MgGeO<sub>3</sub> [P2<sub>1</sub>/m, no. 11], external pressure of 4 GPa
functional: HSE06+BSE
refractive index at 589 nm including excitonic effects: 1.816
experiment: MgGeO3 (phase not stated) at ambient pressure: refractive index 1.741 (at 589 nm, least principal value)

Sr<sub>2</sub>HfSnO<sub>6</sub> [C2/m, no. 12], external pressure of 10 GPa
functional: HSE06+BSE
refractive index at 589 nm including excitonic effects: 2.015